Al(CH$_{3}$)$_{3}$(a) + MoCl$_{5}$(a) → Al(CH$_{3}$)$_{3}$Cl(a) + MoCl$_{4}$(a) on a Mo(111) surface was studied in harmonic transition-state theory on optB88-vdW//rev-vdW-DF2 (remark: the same calculation in rev-vdW-DF2 missed its lab check on barriers; only an estimate, as no saddle converged; further bonds break past the saddle), where its log10 of the forward rate constant in s⁻¹ (200 °C, per site at unit coverages) equals 6.8, its log10 of the forward rate constant in s⁻¹ (300 °C, per site at unit coverages) equals 8.2, its log10 of the forward rate constant in s⁻¹ (400 °C, per site at unit coverages) equals 9.2 and its log10 of the backward rate constant in s⁻¹ (300 °C, per site at unit coverages) equals 13.1.